First-principles data

r2SCAN meta-GGA predicts that CoInIrTi (F4̄3m, cubic) (remark: without LO-TO splitting) has a highest optical phonon frequency at Γ of 223 cm^-1.
HSE06 hybrid DFT gives AlInSe₄Zn (I4̄, tetragonal) a heat of formation of -0.86 eV atom⁻¹.